DFT results

When Ti₃Mn₅Al intermetallic [C2/m] is calculated with r2SCAN, the ΔH_f is -0.17 eV per atom.

We ran r²SCAN+rVV10 on NiFeAl₂S₅ (nickel iron aluminum sulfide) [R3m] and found that its ΔH_f is -0.91 eV per atom.

When CN₂Zn₅ [C222] is calculated with r²SCAN+rVV10, the ΔH_f is -0.04 eV per atom.

We ran r²SCAN+rVV10 on Mg₅P₂Si [C2/c] and found that its ΔH_f is -0.55 eV per atom.

When Cr₄LiMg₂ScSi₄ [Pm] is calculated with r2SCAN, the ΔH_f is -0.21 eV per atom.

When LaAgRuO₄ (lanthanum silver ruthenium oxide) [Pmc2₁] (treated as non-magnetic) is calculated with r2SCAN, the ΔH_f is -1.85 eV per atom.

We ran r²SCAN+U on NiCrO₃ (nickel chromium oxide) [R3c] and found that its ΔH_f is -1.69 eV per atom.

When PtAlNbO6 [Pbcn] is calculated with r²SCAN+rVV10, the ΔH_f is -2.30 eV per atom.

We ran r²SCAN+rVV10 on GaSbSe₅Zr [C2/m] (treated as non-magnetic) and found that its ΔH_f is -0.77 eV per atom.

When ordered Mg₀.₈Hg₀.₂O [I4/m] is calculated with r²SCAN+rVV10, the ΔH_f is -2.38 eV per atom.

We ran r2SCAN on Pt₂MoO₇ (platinum molybdenum oxide) [P2₁/c] and found that its ΔH_f is -1.17 eV per atom.

We ran r2SCAN on CuAu-ordered AlCuS₂ and found that its ΔH_f is -0.96 eV per atom.